DFT results

With DFT (PBEsol), we obtain for carbon replacing nitrogen (C_N) in rock-salt zirconium nitride (site fraction 1/16) a D(E) averaged from about 0.4 eV below to about 0.4 eV above E_F of 0.311 states/eV per atom.
Calculations on CsCl-type PdYb with DFT (PBEsol) (remark: doubtful: the average over energy may be far from the value at the Fermi level itself, and can even change the other way) yield a D(E) averaged from about 0.4 eV below to about 0.4 eV above E_F of 8.448 states/eV per atom.
With DFT (r2SCAN), we obtain for a neutral vacancy on the boron sublattice (V_B) in Ni7B3 (space group P63mc) (simulation box of 40 atoms) a D(E) averaged from about 0.4 eV below to about 0.4 eV above E_F of 0.675 states/eV per atom.
With DFT (r2SCAN), we obtain for gallium replacing tin (Ga_Sn) (6-fold site) in Sn3RuSr (space group I4mm) (site fraction 1/15) (remark: doubtful: the cells may differ in a second way, such as a distortion that only some of them made, so their differences needn't come from the stated change) a D(E) averaged from about 0.4 eV below to about 0.4 eV above E_F of 0.543 states/eV per atom.
Calculations on a neutral selenium antisite on the tin site (Se_Sn) in a sheet of SnMnSe4 (simulation box of 36 atoms) with DFT (LDA) yield a D(E) averaged from about 0.4 eV below to about 0.4 eV above E_F of 0.345 states/eV per atom, a degree of spin polarisation around E_F of -16.37 %, a net magnetic moment of the simulation cell (spin only) of 16.41 μ_B and a largest on-site spin moment of 2.731 μ_B.
With hybrid DFT (HSE06), we obtain for a neutral Ag-on-Au antisite in Pd5Au2Ag (space group Pbam) (32-atom cell) a D(E) averaged from about 0.4 eV below to about 0.4 eV above E_F of 0.573 states/eV per atom.
Calculations on AgSc2Si2 (space group P4/mbm) with r2SCAN+SOC yield a D(E) averaged from about 0.4 eV below to about 0.4 eV above E_F of 0.454 states/eV per atom.
With r2SCAN+D3(BJ), we obtain for niobium replacing tantalum (Nb_Ta) in PtTaSe3Te (space group Cm) (25% Nb doping) a D(E) averaged from about 0.4 eV below to about 0.4 eV above E_F of 0.462 states/eV per atom.